[HISS] orthorhombic LiUFe₄P₄ (Cmmm): density of electronic states g(E) within roughly 0.4 eV on either side of the Fermi level = 0.304 states/eV per atom
[r²SCAN] tetragonal Pd₆NiCu (P4/mmm), neutral Ni-on-Cu antisite defect, 32-atom supercell (remark: doubtful: the cells may be in different spin or electronic states, so their differences needn't come from the stated change): density of electronic states g(E) within roughly 0.4 eV on either side of the Fermi level = 1.084 states/eV per atom, spin polarization around the Fermi energy = -43.18 %, total spin moment per cell = 12.07 Bohr magnetons, maximum site-projected spin moment = 1.175 Bohr magnetons
[HSE03] hexagonal YNi₃AlB (P6/mmm), neutral Al-on-Y antisite defect (next to 6 B, 12 Ni and 2 Y), 36-atom supercell: density of electronic states g(E) within roughly 0.4 eV on either side of the Fermi level = 0.441 states/eV per atom
[HSEsol] tetragonal Rh₄ZnGe₂ (P4/mmm), neutral Zn vacancy, 28-atom supercell: density of electronic states g(E) within roughly 0.4 eV on either side of the Fermi level = 0.331 states/eV per atom